First-principles data

| Crystal | Space group | Method | Result |
|---|---|---|---|
| Zn<sub>3</sub>Pd<sub>4</sub>La<sub>2</sub> | Cmce | r²SCAN | unscreened plasma energy of free electrons 2.77 eV; least unscreened plasma energy over polarisations 2.46 eV; lowest plasmon 10.56 eV; plasmonic quality −ε1/ε2 at 633 nm 0.09; sunlight absorbed by an opaque piece 42 %; daylight through a 10 nm film 29 % |
| Pt<sub>2</sub>CeB | P6<sub>2</sub>22 | r²SCAN | unscreened plasma energy of free electrons 2.29 eV; least unscreened plasma energy over polarisations 1.95 eV; lowest plasmon 11.94 eV; sunlight absorbed by an opaque piece 47 %; daylight through a 10 nm film 29 %; width of hyperbolic range 0.00 eV |
| PdRhTi<sub>4</sub> | Cmmm | r²SCAN | unscreened plasma energy of free electrons 3.99 eV; least unscreened plasma energy over polarisations 3.48 eV; lowest plasmon 9.84 eV; plasmonic quality −ε1/ε2 at 633 nm 0.04; sunlight absorbed by an opaque piece 39 %; daylight through a 10 nm film 16 % |
| PtIrRh<sub>6</sub> | P4/mmm | r²SCAN | unscreened plasma energy of free electrons 7.88 eV; least unscreened plasma energy over polarisations 7.19 eV; lowest plasmon 8.96 eV; plasmonic quality −ε1/ε2 at 633 nm 1.1; sunlight absorbed by an opaque piece 17 %; daylight through a 10 nm film 10 % |
| Pt<sub>4</sub>MgBa<sub>2</sub>Ge<sub>3</sub> | P-4m2 | r²SCAN | unscreened plasma energy of free electrons 4.17 eV; least unscreened plasma energy over polarisations 3.58 eV; lowest plasmon 12.47 eV; plasmonic quality −ε1/ε2 at 633 nm 0.36; sunlight absorbed by an opaque piece 42 %; daylight through a 10 nm film 37 % |
| Co<sub>7</sub>Mg<sub>4</sub>P<sub>6</sub> | Im-3m | r²SCAN | unscreened plasma energy of free electrons 2.04 eV; lowest plasmon 20.40 eV; sunlight absorbed by an opaque piece 47 %; daylight through a 10 nm film 20 %; mean interband ε2 from 800 to 2500 nm 23 |
| AuNi<sub>3</sub>As<sub>8</sub> | R-3 | r²SCAN | unscreened plasma energy of free electrons 3.25 eV; lowest plasmon 19.93 eV; sunlight absorbed by an opaque piece 41 %; daylight through a 10 nm film 11 %; width of hyperbolic range 0.00 eV; mean interband ε2 from 800 to 2500 nm 27 |
| ZnPd<sub>15</sub>Mg<sub>4</sub> | P4/mmm | r²SCAN | unscreened plasma energy of free electrons 5.20 eV; least unscreened plasma energy over polarisations 5.03 eV; plasmonic quality −ε1/ε2 at 633 nm 0.32; sunlight absorbed by an opaque piece 32 %; daylight through a 10 nm film 25 %; width of hyperbolic range 0.00 eV |